formula, case, functional, remark, result
"a free-standing (110) film of 8 cation layers cut from cubic (fluorite, Fm-3m) CeO2", "at +2% biaxial strain, bare", HSE06 on r²SCAN+rVV10 geometries, not checked against measurements; the k-mesh can miss a band edge, bulk-referenced electron affinity (average of the two surfaces) 2.73 eV
free-standing (001) slab of polar orthorhombic (Pca21) ZrO₂ with 8 cation layers, "polar axis c, 1×2 cell, with 1 × (O²⁻ added on the positive face and O²⁻ taken off on the negative face) per 53 Å² cell", one-shot HSE06 on r²SCAN+rVV10 orbitals and geometries, not checked against measurements; the k-mesh can miss a band edge, electron affinity from the bulk CBM at the positive polar surface 2.55 eV
free-standing (110)-cut membrane of rutile-structured TiO₂ (P42/mnm) comprising 6 cationic layers, "2×1 cell, bare, doped with 2 Sc for Ti and 1 O vacancy per 38 Å² cell, dopants in the middle layers", one-shot HSE06 on r²SCAN+rVV10 orbitals and geometries, not checked against measurements; one-shot gaps come out too wide in this compound; the k-mesh can miss a band edge, electron affinity (EA) at the higher-vacuum-level face 4.50 eV; electron affinity relative to the lower of the film's two vacuum levels 4.39 eV; computed electronic band gap (counting any surface states) 3.75 eV
free-standing (111) slab of polar orthorhombic (Pca21) Hf₀.₅Zr₀.₅O₂ with 10 cation layers, "polar axis c, Hf and Zr in alternate planes, with 4 H2O taken up on each face and 1 × (H⁺ taken off on the positive face and H⁺ added on the negative face) per 45 Å² cell", r²SCAN+rVV10, not checked against measurements; some molecules are loosely bound and turn easily; sensitive to the arrangement of H; the k-mesh can miss a band edge, "electron affinity from the bulk CBM at the positive polar surface 1.34 eV; χ (bulk CBM, P⁻ surface) 0.49 eV"
self-standing TiO₂(010) film of 6 cationic layers derived from the bulk brookite structure, "indexed on a 9.2 × 5.4 × 5.1 Å cell, with 2 H2O taken up on each face per 47 Å² cell", one-shot HSE06 on r²SCAN+rVV10 orbitals and geometries, not checked against measurements; sensitive to the arrangement of H; one-shot gaps come out too wide in this compound; the k-mesh can miss a band edge, bulk-referenced electron affinity (average of the two surfaces) 3.57 eV
a free-standing (101) film of 10 cation layers cut from polar orthorhombic (Pca21) HfO2, "polar axis c, bare", one-shot HSE06 on r²SCAN+rVV10 orbitals and geometries, not checked against measurements; it may have no barrier to the lower form; only metastable; the k-mesh can miss a band edge, electron affinity from the bulk CBM at the positive polar surface -0.35 eV